DFT results

Compound, Space group, Functional, Occupied Cl 3p band centre relative to the VBM [eV]
Tl3V2Cl9, #8, r2SCAN+U+rVV10, -2.64